Relaxed structures from a DFT study of AlCl3 adsorbed on Al-terminated RuAl(100) precovered with 1.9 chd per nm²

They can include metastable forms and reference structures, such as a clean host or a free molecule. Learned potentials proposed many of the starting structures, and made any amorphous part.

A slab (Al73C18Cl3H24Ru54), relaxed in rev-vdW-DF2 with the first 72 atoms held:
172
Lattice="12.6974 0 0 0 12.6974 0 0 0 27.5" pbc="T T F"
Al 0 0 6
Al 4.233 0 6
Al 8.465 0 6
Al 2.116 2.116 6
Al 6.349 2.116 6
Al 10.581 2.116 6
Al 0 4.233 6
Al 4.233 4.233 6
Al 8.465 4.233 6
Al 2.116 6.349 6
Al 6.349 6.349 6
Al 10.581 6.349 6
Al 0 8.465 6
Al 4.233 8.465 6
Al 8.465 8.465 6
Al 2.116 10.581 6
Al 6.349 10.581 6
Al 10.581 10.581 6
Ru 2.116 0 7.496
Ru 6.349 0 7.496
Ru 10.581 0 7.496
Ru 0 2.116 7.496
Ru 4.233 2.116 7.496
Ru 8.465 2.116 7.496
Ru 2.116 4.233 7.496
Ru 6.349 4.233 7.496
Ru 10.581 4.233 7.496
Ru 0 6.349 7.496
Ru 4.233 6.349 7.496
Ru 8.465 6.349 7.496
Ru 2.116 8.465 7.496
Ru 6.349 8.465 7.496
Ru 10.581 8.465 7.496
Ru 0 10.581 7.496
Ru 4.233 10.581 7.496
Ru 8.465 10.581 7.496
Al 0 0 8.993
Al 4.233 0 8.993
Al 8.465 0 8.993
Al 2.116 2.116 8.993
Al 6.349 2.116 8.993
Al 10.581 2.116 8.993
Al 0 4.233 8.993
Al 4.233 4.233 8.993
Al 8.465 4.233 8.993
Al 2.116 6.349 8.993
Al 6.349 6.349 8.993
Al 10.581 6.349 8.993
Al 0 8.465 8.993
Al 4.233 8.465 8.993
Al 8.465 8.465 8.993
Al 2.116 10.581 8.993
Al 6.349 10.581 8.993
Al 10.581 10.581 8.993
Ru 2.116 0 10.489
Ru 6.349 0 10.489
Ru 10.581 0 10.489
Ru 0 2.116 10.489
Ru 4.233 2.116 10.489
Ru 8.465 2.116 10.489
Ru 2.116 4.233 10.489
Ru 6.349 4.233 10.489
Ru 10.581 4.233 10.489
Ru 0 6.349 10.489
Ru 4.233 6.349 10.489
Ru 8.465 6.349 10.489
Ru 2.116 8.465 10.489
Ru 6.349 8.465 10.489
Ru 10.581 8.465 10.489
Ru 0 10.581 10.489
Ru 4.233 10.581 10.489
Ru 8.465 10.581 10.489
Al 12.695 0.001 11.94
Al 10.603 2.122 11.94
Al 4.252 0.001 11.982
Al 2.114 2.122 11.968
Al 6.327 2.114 11.95
Al 0.011 4.243 11.966
Al 4.231 4.231 11.971
Al 8.458 4.253 11.974
Al 2.097 6.347 11.965
Al 6.375 6.349 11.963
Al 10.565 6.374 12.009
Al 4.225 8.476 11.957
Al 8.491 8.454 12.015
Al 12.682 8.458 11.992
Al 10.583 10.544 11.977
Al 2.125 10.58 11.963
Al 6.344 10.579 11.961
Al 8.451 12.684 11.954
Ru 8.473 2.105 13.435
Ru 4.241 6.356 13.447
Ru 2.129 0.003 13.451
Ru 10.554 0.035 13.454
Ru 0.02 2.114 13.522
Ru 4.195 2.156 13.522
Ru 6.346 4.248 13.493
Ru 10.558 4.189 13.488
Ru 12.677 6.372 13.526
Ru 6.3 8.445 13.499
Ru 2.161 8.514 13.54
Ru 0.033 10.567 13.486
Ru 4.209 10.557 13.54
Ru 8.466 10.611 13.518
Ru 6.368 12.693 13.521
Ru 2.154 4.185 13.554
Ru 8.456 6.31 13.59
Ru 10.591 8.434 13.996
Al 6.336 2.128 14.695
Al 0.014 4.229 14.737
Al 2.129 6.338 14.709
Al 10.607 10.733 14.748
Al -0.001 12.69 14.7
Al 4.23 0.023 14.834
Al 10.575 2.105 14.847
Al 8.294 8.489 14.821
Al 6.329 10.579 14.752
Al 10.568 6.119 14.905
Al 6.315 6.323 14.879
Al 0.185 8.508 14.902
Al 8.464 0.08 15.008
Al 2.119 2.024 15.042
Al 8.434 4.106 14.987
Al 4.252 4.319 15.02
Al 4.219 8.394 15.008
Al 2.134 10.693 15.004
Al 10.577 8.34 16.474
H 2.265 6.941 16.644
H 6.555 2.51 16.669
H 0.232 12.199 16.676
C 8.844 0.486 17.01
C 2.48 1.571 17.041
C 8.537 3.429 17.046
C 4.53 4.827 17.031
C 3.665 0.671 17.086
C 10.012 1.402 17.069
C 9.839 2.772 17.147
C 5.703 5.741 17.105
C 4.263 7.793 17.067
C 2.225 11.315 17.06
C 5.548 7.114 17.191
C 3.515 11.996 17.164
H 11.013 0.996 17.254
H 4.659 1.094 17.269
H 10.717 3.403 17.327
H 6.697 5.332 17.31
Cl 10.578 6.194 17.315
H 4.407 11.381 17.326
C 3.056 6.924 17.448
H 6.439 7.724 17.373
Cl 12.567 8.857 17.397
H 9.128 12.2 17.426
H 2.755 2.544 17.483
C 7.356 2.54 17.466
H 4.795 3.867 17.507
C 1.026 12.18 17.482
H 8.556 4.377 17.604
H 4.274 8.753 17.61
Cl 8.87 9.138 17.616
H 2.25 10.355 17.598
H 2.439 4.866 17.714
H 6.799 0.468 17.799
H 0.437 1.542 17.836
C 3.363 5.463 17.818
C 1.355 0.93 17.879
C 7.707 1.095 17.852
H 6.807 3.017 18.296
H 2.501 7.396 18.277
H 0.478 11.686 18.302
H 1.671 0.919 18.939
H 8.018 1.099 18.914
H 3.627 5.443 18.893

A slab (Al73C18Cl3H24Ru54), relaxed in rev-vdW-DF2 with the first 72 atoms held:
172
Lattice="12.6974 0 0 0 12.6974 0 0 0 27.5" pbc="T T F"
Al 0 0 6
Al 4.233 0 6
Al 8.465 0 6
Al 2.116 2.116 6
Al 6.349 2.116 6
Al 10.581 2.116 6
Al 0 4.233 6
Al 4.233 4.233 6
Al 8.465 4.233 6
Al 2.116 6.349 6
Al 6.349 6.349 6
Al 10.581 6.349 6
Al 0 8.465 6
Al 4.233 8.465 6
Al 8.465 8.465 6
Al 2.116 10.581 6
Al 6.349 10.581 6
Al 10.581 10.581 6
Ru 2.116 0 7.496
Ru 6.349 0 7.496
Ru 10.581 0 7.496
Ru 0 2.116 7.496
Ru 4.233 2.116 7.496
Ru 8.465 2.116 7.496
Ru 2.116 4.233 7.496
Ru 6.349 4.233 7.496
Ru 10.581 4.233 7.496
Ru 0 6.349 7.496
Ru 4.233 6.349 7.496
Ru 8.465 6.349 7.496
Ru 2.116 8.465 7.496
Ru 6.349 8.465 7.496
Ru 10.581 8.465 7.496
Ru 0 10.581 7.496
Ru 4.233 10.581 7.496
Ru 8.465 10.581 7.496
Al 0 0 8.993
Al 4.233 0 8.993
Al 8.465 0 8.993
Al 2.116 2.116 8.993
Al 6.349 2.116 8.993
Al 10.581 2.116 8.993
Al 0 4.233 8.993
Al 4.233 4.233 8.993
Al 8.465 4.233 8.993
Al 2.116 6.349 8.993
Al 6.349 6.349 8.993
Al 10.581 6.349 8.993
Al 0 8.465 8.993
Al 4.233 8.465 8.993
Al 8.465 8.465 8.993
Al 2.116 10.581 8.993
Al 6.349 10.581 8.993
Al 10.581 10.581 8.993
Ru 2.116 0 10.489
Ru 6.349 0 10.489
Ru 10.581 0 10.489
Ru 0 2.116 10.489
Ru 4.233 2.116 10.489
Ru 8.465 2.116 10.489
Ru 2.116 4.233 10.489
Ru 6.349 4.233 10.489
Ru 10.581 4.233 10.489
Ru 0 6.349 10.489
Ru 4.233 6.349 10.489
Ru 8.465 6.349 10.489
Ru 2.116 8.465 10.489
Ru 6.349 8.465 10.489
Ru 10.581 8.465 10.489
Ru 0 10.581 10.489
Ru 4.233 10.581 10.489
Ru 8.465 10.581 10.489
Al 8.448 4.232 11.946
Al 10.591 6.361 11.949
Al 4.212 12.69 11.947
Al 0.004 0.004 11.967
Al 8.487 0.001 11.953
Al 2.104 2.117 11.959
Al 6.354 2.125 11.96
Al 10.582 2.113 11.971
Al 0.011 4.23 11.957
Al 4.244 4.258 11.984
Al 2.128 6.352 11.998
Al 6.318 6.355 12
Al 4.23 8.43 12.008
Al 0.005 8.463 11.974
Al 8.463 8.474 11.963
Al 2.127 10.572 11.954
Al 6.359 10.567 11.967
Al 10.563 10.581 11.982
Ru 6.344 0.005 13.44
Ru 10.565 4.243 13.442
Ru 2.1 0.004 13.526
Ru 10.621 0.039 13.527
Ru 4.252 2.067 13.484
Ru 8.462 2.143 13.497
Ru 12.663 2.066 13.546
Ru 2.124 4.245 13.493
Ru 6.366 4.192 13.528
Ru 8.517 6.341 13.466
Ru 12.635 6.393 13.544
Ru 2.102 8.441 13.532
Ru 10.607 8.436 13.543
Ru 4.268 10.601 13.489
Ru 8.454 10.584 13.522
Ru 12.684 10.585 13.45
Ru 6.333 8.507 13.557
Ru 4.206 6.345 14.002
Al 8.481 0.023 14.699
Al 2.104 2.122 14.745
Al 12.67 4.221 14.698
Al 2.113 10.581 14.705
Al 4.257 4.05 14.789
Al 6.508 6.343 14.754
Al 8.481 8.463 14.752
Al 10.589 10.599 14.839
Al 8.492 4.235 14.854
Al 1.901 6.34 14.908
Al 4.212 8.646 14.909
Al 4.247 12.672 14.858
Al 6.371 2.023 14.982
Al 10.557 2.207 14.993
Al 10.582 6.276 15.043
Al 12.693 8.575 15.009
Al 6.38 10.701 15.028
Al 0.002 12.607 15.044
Al 4.156 6.335 16.492
H 8.306 0.632 16.673
H 12.441 3.784 16.662
H 1.894 10.08 16.668
C 6.278 1.438 17.042
C 10.448 2.874 17.04
C 6.093 11.192 17.032
C 12.353 12.146 17.044
C 9.166 3.58 17.132
C 9.028 4.954 17.084
C 10.215 5.84 17.052
C 12.605 9.191 17.064
C 11.168 11.245 17.09
C 4.885 12.053 17.101
C 5.002 0.732 17.164
C 11.316 9.872 17.169
H 4.102 1.332 17.342
H 8.262 2.99 17.292
H 8.031 5.37 17.262
Cl 2.027 6.018 17.3
Cl 4.292 8.425 17.349
H 10.423 9.259 17.334
H 3.907 11.6 17.304
H 10.175 11.67 17.273
H 12.08 0.422 17.49
C 7.504 0.611 17.468
C 11.65 3.733 17.466
H 9.949 6.817 17.497
C 1.107 10.056 17.478
H 5.87 10.22 17.491
H 10.4 1.928 17.604
H 6.22 2.404 17.569
H 12.585 8.228 17.599
Cl 5.345 5.087 17.823
H 8.147 11.258 17.778
C 7.219 11.851 17.846
H 1.702 12.111 17.836
C 11.314 5.168 17.903
H 12.233 5.77 17.915
C 0.781 11.502 17.88
H 8.02 1.104 18.31
H 12.211 3.225 18.271
H 1.663 9.559 18.289
H 10.956 5.12 18.949
H 0.467 11.492 18.941
H 6.923 11.835 18.912

A slab (Al73C18Cl3H24Ru54), relaxed in rev-vdW-DF2 with the first 72 atoms held:
172
Lattice="12.6974 0 0 0 12.6974 0 0 0 27.5" pbc="T T F"
Al 0 0 6
Al 4.233 0 6
Al 8.465 0 6
Al 2.116 2.116 6
Al 6.349 2.116 6
Al 10.581 2.116 6
Al 0 4.233 6
Al 4.233 4.233 6
Al 8.465 4.233 6
Al 2.116 6.349 6
Al 6.349 6.349 6
Al 10.581 6.349 6
Al 0 8.465 6
Al 4.233 8.465 6
Al 8.465 8.465 6
Al 2.116 10.581 6
Al 6.349 10.581 6
Al 10.581 10.581 6
Ru 2.116 0 7.496
Ru 6.349 0 7.496
Ru 10.581 0 7.496
Ru 0 2.116 7.496
Ru 4.233 2.116 7.496
Ru 8.465 2.116 7.496
Ru 2.116 4.233 7.496
Ru 6.349 4.233 7.496
Ru 10.581 4.233 7.496
Ru 0 6.349 7.496
Ru 4.233 6.349 7.496
Ru 8.465 6.349 7.496
Ru 2.116 8.465 7.496
Ru 6.349 8.465 7.496
Ru 10.581 8.465 7.496
Ru 0 10.581 7.496
Ru 4.233 10.581 7.496
Ru 8.465 10.581 7.496
Al 0 0 8.993
Al 4.233 0 8.993
Al 8.465 0 8.993
Al 2.116 2.116 8.993
Al 6.349 2.116 8.993
Al 10.581 2.116 8.993
Al 0 4.233 8.993
Al 4.233 4.233 8.993
Al 8.465 4.233 8.993
Al 2.116 6.349 8.993
Al 6.349 6.349 8.993
Al 10.581 6.349 8.993
Al 0 8.465 8.993
Al 4.233 8.465 8.993
Al 8.465 8.465 8.993
Al 2.116 10.581 8.993
Al 6.349 10.581 8.993
Al 10.581 10.581 8.993
Ru 2.116 0 10.489
Ru 6.349 0 10.489
Ru 10.581 0 10.489
Ru 0 2.116 10.489
Ru 4.233 2.116 10.489
Ru 8.465 2.116 10.489
Ru 2.116 4.233 10.489
Ru 6.349 4.233 10.489
Ru 10.581 4.233 10.489
Ru 0 6.349 10.489
Ru 4.233 6.349 10.489
Ru 8.465 6.349 10.489
Ru 2.116 8.465 10.489
Ru 6.349 8.465 10.489
Ru 10.581 8.465 10.489
Ru 0 10.581 10.489
Ru 4.233 10.581 10.489
Ru 8.465 10.581 10.489
Al 6.328 2.107 11.946
Al 10.579 2.125 11.93
Al 2.096 10.587 11.948
Al 6.361 10.571 11.947
Al 8.468 12.695 11.943
Al 4.228 0.02 11.973
Al 2.135 2.126 11.968
Al 4.217 4.225 11.999
Al 8.473 4.244 11.963
Al 0.007 4.259 11.997
Al 2.103 6.332 11.972
Al 6.353 6.356 11.963
Al 10.59 6.378 12.011
Al 4.233 8.454 11.95
Al 8.487 8.451 11.987
Al 12.667 8.462 12.024
Al 10.588 10.549 11.984
Al 0.016 12.686 11.971
Ru 0.012 2.12 13.445
Ru 6.344 4.236 13.444
Ru 4.246 10.584 13.438
Ru 2.131 0.019 13.506
Ru 10.615 0.029 13.489
Ru 8.46 2.134 13.47
Ru 2.139 4.213 13.548
Ru 10.564 4.219 13.514
Ru 8.462 6.32 13.523
Ru 4.247 6.366 13.521
Ru 2.156 8.465 13.483
Ru 6.293 8.459 13.508
Ru 8.459 10.574 13.489
Ru 12.691 10.614 13.544
Ru 6.328 12.674 13.479
Ru 4.213 2.092 13.573
Ru 12.686 6.331 13.58
Ru 10.598 8.45 14.012
Al 8.455 0.018 14.704
Al 6.34 2.106 14.708
Al 10.584 2.125 14.723
Al 2.147 10.614 14.71
Al 2.137 6.332 14.761
Al 8.303 8.454 14.773
Al 6.328 10.588 14.845
Al 10.559 10.74 14.8
Al 2.097 2.103 14.882
Al 10.555 6.15 14.923
Al 6.338 6.315 14.863
Al 0.206 8.489 14.899
Al 0.039 0.096 15.013
Al 0 4.147 14.975
Al 4.316 4.233 15.01
Al 8.37 4.19 14.972
Al 4.217 8.543 14.984
Al 4.246 12.609 15.032
Al 10.638 8.408 16.503
H 6.778 2.215 16.654
H 10.725 2.658 16.657
H 2.379 10.197 16.686
C 0.35 0.609 17.011
C 4.81 4.58 17.01
C 5.829 11.144 17.045
C 4.669 12.097 17.037
C 1.508 1.551 17.073
C 0.015 3.556 17.053
C 7.75 4.176 17.053
C 5.78 5.715 17.069
C 4.307 9.156 17.055
C 1.312 2.917 17.176
C 7.14 5.488 17.18
C 5.619 9.779 17.158
H 2.514 1.173 17.282
H 2.186 3.556 17.337
Cl 10.487 6.275 17.341
H 5.419 6.72 17.302
Cl 0.034 8.736 17.336
H 6.491 9.138 17.326
H 6.84 11.517 17.252
C 6.825 3.017 17.448
H 7.8 6.341 17.364
H 5.01 0.352 17.484
C 11.531 2.664 17.451
H 3.862 4.917 17.47
C 3.159 10.072 17.49
H 0.642 12.341 17.467
H 8.717 4.136 17.576
H 12.693 4.535 17.553
H 4.278 8.198 17.596
H 10.978 0.584 17.745
C 11.883 1.212 17.824
H 4.738 2.524 17.782
C 5.389 3.413 17.839
Cl 9.288 9.529 17.8
C 3.591 11.466 17.947
H 2.698 12.098 18.044
H 7.282 2.445 18.275
H 10.98 3.131 18.287
H 2.573 9.584 18.285
H 12.17 1.209 18.893
H 5.412 3.716 18.904
H 4.013 11.367 18.966

A slab (Al73C18Cl3H24Ru54), relaxed in rev-vdW-DF2 with the first 72 atoms held:
172
Lattice="12.6974 0 0 0 12.6974 0 0 0 27.5" pbc="T T F"
Al 0 0 6
Al 4.233 0 6
Al 8.465 0 6
Al 2.116 2.116 6
Al 6.349 2.116 6
Al 10.581 2.116 6
Al 0 4.233 6
Al 4.233 4.233 6
Al 8.465 4.233 6
Al 2.116 6.349 6
Al 6.349 6.349 6
Al 10.581 6.349 6
Al 0 8.465 6
Al 4.233 8.465 6
Al 8.465 8.465 6
Al 2.116 10.581 6
Al 6.349 10.581 6
Al 10.581 10.581 6
Ru 2.116 0 7.496
Ru 6.349 0 7.496
Ru 10.581 0 7.496
Ru 0 2.116 7.496
Ru 4.233 2.116 7.496
Ru 8.465 2.116 7.496
Ru 2.116 4.233 7.496
Ru 6.349 4.233 7.496
Ru 10.581 4.233 7.496
Ru 0 6.349 7.496
Ru 4.233 6.349 7.496
Ru 8.465 6.349 7.496
Ru 2.116 8.465 7.496
Ru 6.349 8.465 7.496
Ru 10.581 8.465 7.496
Ru 0 10.581 7.496
Ru 4.233 10.581 7.496
Ru 8.465 10.581 7.496
Al 0 0 8.993
Al 4.233 0 8.993
Al 8.465 0 8.993
Al 2.116 2.116 8.993
Al 6.349 2.116 8.993
Al 10.581 2.116 8.993
Al 0 4.233 8.993
Al 4.233 4.233 8.993
Al 8.465 4.233 8.993
Al 2.116 6.349 8.993
Al 6.349 6.349 8.993
Al 10.581 6.349 8.993
Al 0 8.465 8.993
Al 4.233 8.465 8.993
Al 8.465 8.465 8.993
Al 2.116 10.581 8.993
Al 6.349 10.581 8.993
Al 10.581 10.581 8.993
Ru 2.116 0 10.489
Ru 6.349 0 10.489
Ru 10.581 0 10.489
Ru 0 2.116 10.489
Ru 4.233 2.116 10.489
Ru 8.465 2.116 10.489
Ru 2.116 4.233 10.489
Ru 6.349 4.233 10.489
Ru 10.581 4.233 10.489
Ru 0 6.349 10.489
Ru 4.233 6.349 10.489
Ru 8.465 6.349 10.489
Ru 2.116 8.465 10.489
Ru 6.349 8.465 10.489
Ru 10.581 8.465 10.489
Ru 0 10.581 10.489
Ru 4.233 10.581 10.489
Ru 8.465 10.581 10.489
Al 4.227 8.469 11.948
Al 12.692 8.465 11.949
Al 0.004 0.003 11.985
Al 4.233 0.001 11.983
Al 8.464 -0.001 11.983
Al 2.105 2.11 11.973
Al 6.333 2.11 11.969
Al 10.6 2.112 11.963
Al 0 4.215 11.961
Al 4.244 4.226 11.962
Al 8.454 4.247 11.969
Al 2.122 6.343 11.953
Al 6.355 6.342 11.97
Al 10.572 6.352 11.956
Al 8.474 8.471 11.979
Al 2.132 10.597 11.965
Al 6.354 10.584 11.973
Al 10.567 10.587 11.962
Ru 10.58 0.02 13.526
Ru 4.21 2.104 13.521
Ru 8.475 2.131 13.45
Ru 2.118 4.216 13.519
Ru 10.554 4.223 13.487
Ru 0.003 6.349 13.515
Ru 4.259 6.345 13.513
Ru 8.441 6.328 13.547
Ru 2.114 8.462 13.506
Ru 6.36 8.461 13.46
Ru 10.568 8.466 13.518
Ru 0.004 10.596 13.486
Ru 4.268 10.593 13.529
Ru 8.434 10.625 13.548
Ru 2.103 0.018 13.564
Ru 12.69 2.068 13.566
Ru 6.378 4.276 13.558
Ru 6.371 12.642 13.565
Al 6.357 2.114 14.712
Al 12.671 4.208 14.73
Al 10.562 6.335 14.746
Al 4.252 8.477 14.73
Al 10.563 10.601 14.738
Al 4.254 4.224 14.762
Al 2.14 6.337 14.752
Al 12.689 8.491 14.751
Al 2.132 10.584 14.763
Al 2.099 2.115 14.894
Al 10.555 2.127 14.868
Al 8.44 8.48 14.854
Al 4.244 12.694 14.872
Al 8.469 0.115 15.02
Al 8.464 4.179 15.016
Al 6.356 6.429 15.011
Al 6.359 10.483 15.059
Al 12.682 12.632 15.057
H 6.552 1.694 16.652
H 4.44 7.893 16.673
H 1.925 11.146 16.763
H 11.608 10.266 16.884
C 8.771 3.807 17.04
C 8.554 0.837 17.061
C 9.956 2.926 17.116
C 6.434 7.014 17.068
C 7.871 9.071 17.105
C 6.686 9.973 17.061
C 12.647 12.158 17.085
C 9.831 1.552 17.164
C 7.72 7.698 17.181
H 10.514 11.654 17.153
Cl 1.977 2.356 17.349
H 10.949 3.357 17.284
H 8.613 7.083 17.34
H 8.866 9.49 17.299
Cl 4.48 12.662 17.32
H 10.732 0.972 17.36
C 11.487 11.221 17.449
C 7.345 1.695 17.456
H 9.018 4.794 17.47
C 5.231 7.874 17.48
H 6.957 10.939 17.525
H 12.464 0.426 17.599
H 6.459 6.049 17.598
C 1.284 11.589 17.597
H 6.693 3.733 17.75
H 8.593 12.605 17.655
C 7.628 3.154 17.843
H 4.631 9.923 17.831
C 5.552 9.321 17.883
Al 2.475 0.344 18.232
H 6.791 1.207 18.274
H 4.677 7.38 18.297
C 1.201 10.547 18.66
H 7.9 3.172 18.915
H 5.859 9.311 18.946
H 2.139 10.052 18.942
C 11.449 10.83 18.932
H 10.639 10.102 19.12
C 0.075 10.243 19.326
H 11.205 11.72 19.544
H 0.107 9.534 20.157
Cl 2.734 0.671 20.309
